Simulation summary

compound & system & method & remark & ΔE$_{rxn}$ (separated reactants → adsorbed products) [eV] \\
\hline
clean ruthenium (0001) surface & reaction Hf(OtBu)4 → C16H35HfO4* + H* (by C-H scission; Hf(OtBu)4 = tetrakis(tert-butoxo)hafnium), A = 1.57 nm² per cell & rev-vdW-DF2//r2SCAN+rVV10 & not checked against measurements & -2.28 \\